At the LAK on r2SCAN geometries level, an O atom (bonded to 2 In and 1 Zn; 3.30 Å from the defect) at an O vacancy (charge +2; the missing O was bonded to 2 In and 1 Zn; nearest metals In at 2.2 Å, Ga at 2.4 Å, Zn at 2.7 Å, Ga at 3.0 Å and In at 3.0 Å) in InGaZnO4 (amorphous) (remark: such values missed their lab check; a learned potential made the glass) shows a quadrupole coupling C_Q of ¹⁷O of 2.75 MHz.